triclinic Ag4Au3In2 in P-1, #2 | DFT (r2SCAN) | states at the Fermi level per eV per atom of its element (Ag 4d): 0.045 | states at the Fermi level per eV per atom of its element (Au 5d): 0.073 | states at the Fermi level per eV per atom of its element (In 5s): 0.12 | states at the Fermi level per eV per atom of its element (In 5p): 0.40
tetragonal CaCo4Sn6 in I-42m, #121 | DFT (r2SCAN) | states at the Fermi level per eV per atom of its element (Ca 3d): 0.13 | states at the Fermi level per eV per atom of its element (Co 3d): 0.78 | states at the Fermi level per eV per atom of its element (Sn 5s): 0.023 | states at the Fermi level per eV per atom of its element (Sn 5p): 0.18
Y3Ir2Au in P4/mmm | DFT (r2SCAN) | states at the Fermi level per eV per atom of its element (Y 4d): 0.38 | states at the Fermi level per eV per atom of its element (Ir 5d): 0.31 | states at the Fermi level per eV per atom of its element (Au 5d): 0.080
orthorhombic LiCa2Rh2 in Immm, #71 | DFT (r2SCAN) | states at the Fermi level per eV per atom of its element (Ca 3d): 0.20 | states at the Fermi level per eV per atom of its element (Rh 4d): 0.42
tetragonal Mg3WRh4 in P4/mmm, #123 | DFT (r2SCAN) | states at the Fermi level per eV per atom of its element (W 5d): 1.13 | states at the Fermi level per eV per atom of its element (Rh 4d): 0.56
cubic La2NiRh in Fm-3m, #225 | DFT (r2SCAN) | states at the Fermi level per eV per atom of its element (La 5d): 0.49 | states at the Fermi level per eV per atom of its element (La 4f): 0.061 | states at the Fermi level per eV per atom of its element (Ni 3d): 0.36 | states at the Fermi level per eV per atom of its element (Rh 4d): 0.25
La2NiIrZn4 in Amm2 | DFT (r2SCAN) | states at the Fermi level per eV per atom of its element (La 5d): 0.67 | states at the Fermi level per eV per atom of its element (La 4f): 0.10 | states at the Fermi level per eV per atom of its element (Ni 3d): 0.33 | states at the Fermi level per eV per atom of its element (Ir 5d): 0.34 | states at the Fermi level per eV per atom of its element (Zn 3d): 0.009
orthorhombic Ca2Zn2In3 in Cmcm, #63 | DFT (r2SCAN) | states at the Fermi level per eV per atom of its element (Ca 3d): 0.45 | states at the Fermi level per eV per atom of its element (Zn 3d): 0.009 | states at the Fermi level per eV per atom of its element (In 5s): 0.029 | states at the Fermi level per eV per atom of its element (In 5p): 0.60
monoclinic Ag4Au3Sn2 in C2/m, #12 | DFT (r2SCAN) | states at the Fermi level per eV per atom of its element (Ag 4d): 0.043 | states at the Fermi level per eV per atom of its element (Au 5d): 0.074 | states at the Fermi level per eV per atom of its element (Sn 5s): 0.098 | states at the Fermi level per eV per atom of its element (Sn 5p): 0.47
CaPdGa in P-62m | DFT (r2SCAN) | states at the Fermi level per eV per atom of its element (Ca 3d): 0.40 | states at the Fermi level per eV per atom of its element (Pd 4d): 0.24 | states at the Fermi level per eV per atom of its element (Ga 4s): 0.077 | states at the Fermi level per eV per atom of its element (Ga 4p): 0.90
monoclinic Sr2RuN3 in C2/c, #15 | DFT (r2SCAN) | states at the Fermi level per eV per atom of its element (Sr 4d): 0.21 | states at the Fermi level per eV per atom of its element (Ru 4d): 1.20 | states at the Fermi level per eV per atom of its element (N 2p): 0.40
Y4SiSe2 in Cmcm | r2SCAN+rVV10 | states at the Fermi level per eV per atom of its element (Y 4d): 0.74 | states at the Fermi level per eV per atom of its element (Si 3p): 0.081 | states at the Fermi level per eV per atom of its element (Se 4p): 0.060